Computed values

Q: What does r²SCAN+rVV10 give for a polar o-phase (Pca21) Hf₀.₅Zr₀.₅O₂ (100) film with 6 layers of metal ions and vacuum on both sides (clean slab, biaxial strain of +3%, polar axis along c, alternating Hf/Zr layers) (remark: not checked against measurements; it may have no barrier to the lower form; only metastable)?
A: The excess energy over the most stable geometry identified for the same slab is 130 meV per cation and the E_vac(P+ face) − E_vac(P− face) is -0.43 eV.

Q: What does r²SCAN+rVV10 give for a polar o-phase (Pca21) ZrO₂ (111) film with 5 layers of metal ions and vacuum on both sides (clean slab at -1.5% equibiaxial strain, polar axis along [001]) (remark: not checked against measurements; includes the effect of the field from its faces' net charge; it may have no barrier to the lower form; only metastable)?
A: The excess energy over the most stable geometry identified for the same slab is 30 meV per cation.